First-principles data

compound	space group	system	method	remark	κl,b (300 K, BTE, r2SCAN, mass substitution on one element) [W/mK]	phonon thermal conductivity in the c direction at 300 K from the BTE with r2SCAN force constants and one element assigned a different mass [W/mK]	mean LTC at 300 K and 20 nm grain size from BTE calculations with the r2SCAN meta-GGA after changing one element's atomic mass [W/mK]
Hf4PdC3	P63/mmc	temperature: 300, grain: 20, mass of: Pd, mass: 4.0	Boltzmann equation in r²SCAN+rVV10, with Pd's mass set to 4	without scattering by electrons; metallic, and in good metals electrons carry most of the heat; the lattice part leaves out scattering by electrons, so may be too high	30.78	8.80	5.98